{"compound": "polar orthorhombic (Pca21) HfO2 with Y on 3.12% of the cation sites and F on 1.56% of the anion sites", "system": "zero stress, single Hf31YO63F SQS, single domain, axis 1 ∥ long axis, axis 3 ∥ P (fluorite reference)", "method": "HSE06 hybrid DFT", "remark": "not checked against measurements", "piezoelectric constant d33 [pm/V]": -1.6, "piezoelectric constant d31 [pm/V]": -3.8, "piezoelectric constant d32 [pm/V]": -1.5, "piezoelectric constant d15 [pm/V]": -3.4, "piezoelectric constant d24 [pm/V]": 5.4, "piezoelectric constant d33,f of a clamped film (along c) [pm/V]": -3.10}
{"compound": "wz-GaN:Be,Hf with 8.33% Be and 8.33% Hf as percentages of all cation sites", "system": "zero stress, one Ga40Be4Hf4N48 special quasirandom structure (SQS), single-domain", "method": "HSE06 hybrid DFT", "remark": "the same calculation in r2SCAN+rVV10 missed its lab check", "piezoelectric constant d33 [pm/V]": 3.9, "piezoelectric constant d31 [pm/V]": -1.8, "piezoelectric constant d15 [pm/V]": -2.7, "piezoelectric constant d33,f of a clamped film (along c) [pm/V]": 2.81}
{"compound": "Hf0.75Zr0.25O2:Sc (Pca2₁, 12.5% cation-site substitution, 3.12% of O sites vacant for charge balance)", "system": "zero stress, single Hf21Zr7Sc4O62 SQS, single domain, axis 1 ∥ long axis, axis 3 ∥ P (fluorite reference)", "method": "GGA-PBEsol", "remark": "not checked against measurements; functionals disagree widely", "piezoelectric constant d33 [pm/V]": -0.9, "piezoelectric constant d33,f of a clamped film (along c) [pm/V]": -1.45}